DFT results

r2SCAN gives tetragonal VMo$_{2}$B$_{2}$ [#127] a ρ of 8.14 g cm⁻³, an E$_{compound}$ − E$_{competing}$ phases of -27 meV/atom, a cohesive energy E$_{c}$ of 6.28 eV per atom and a density of states at the Fermi energy of 0.49 per eV per atom.
PBE gives A15 Nb$_{3}$Bi a ρ of 10.45 g cm⁻³, an E$_{compound}$ − E$_{competing}$ phases of 17 meV/atom, a cohesive energy E$_{c}$ of 5.86 eV per atom and a density of states at the Fermi energy of 0.34 per eV per atom.
r2SCAN predicts that tetragonal K$_{2}$BaSiO$_{4}$ [#140] has a ρ of 3.83 g cm⁻³, an E$_{compound}$ − E$_{competing}$ phases of 52 meV/atom and a cohesive energy E$_{c}$ of 5.09 eV per atom.
r2SCAN predicts that tetragonal RuRh$_{4}$Ga$_{5}$ [#83] has a ρ of 10.60 g cm⁻³, an E$_{compound}$ − E$_{competing}$ phases of 0 meV/atom, a cohesive energy E$_{c}$ of 4.91 eV per atom and a density of states at the Fermi energy of 0.21 per eV per atom.
r2SCAN gives ThMnCuSi2 [P42/mmc] a ρ of 7.90 g cm⁻³, an E$_{compound}$ − E$_{competing}$ phases of 10 meV/atom, a cohesive energy E$_{c}$ of 5.09 eV per atom and a density of states at the Fermi energy of 0.31 per eV per atom.
r2SCAN gives trigonal MnScZrF$_{9}$ [#156] a ρ of 2.92 g cm⁻³, an E$_{compound}$ − E$_{competing}$ phases of 23 meV/atom and a cohesive energy E$_{c}$ of 5.54 eV per atom.
r2SCAN gives orthorhombic rhenium dioxide a ρ of 11.61 g cm⁻³ and a cohesive energy E$_{c}$ of 6.05 eV per atom. When it is measured, the density is 11.4 g/cm³ (orthorhombic, high-temperature form).
r2SCAN predicts that hexagonal Mn$_{2}$RhBe$_{3}$ [#194] has a ρ of 6.01 g cm⁻³, an E$_{compound}$ − E$_{competing}$ phases of 66 meV/atom, a cohesive energy E$_{c}$ of 4.23 eV per atom and a density of states at the Fermi energy of 0.35 per eV per atom.
PBE gives monoclinic Ba$_{3}$Ge$_{2}$N$_{2}$ [#11] a ρ of 5.27 g cm⁻³, an E$_{compound}$ − E$_{competing}$ phases of -16 meV/atom, a cohesive energy E$_{c}$ of 3.99 eV per atom and a density of states at the Fermi energy of 0.22 per eV per atom.
r2SCAN predicts that triclinic Na$_{2}$IrO$_{4}$ [#2] has a ρ of 5.37 g cm⁻³, an E$_{compound}$ − E$_{competing}$ phases of 26 meV/atom and a cohesive energy E$_{c}$ of 4.20 eV per atom.
r2SCAN gives tetragonal SrCuF$_{4}$ [#140] a ρ of 4.45 g cm⁻³, an E$_{compound}$ − E$_{competing}$ phases of -11 meV/atom and a cohesive energy E$_{c}$ of 4.59 eV per atom.
r2SCAN+U predicts that monoclinic Co$_{3}$O$_{2}$(BO$_{3}$) [#10] has a ρ of 5.23 g cm⁻³.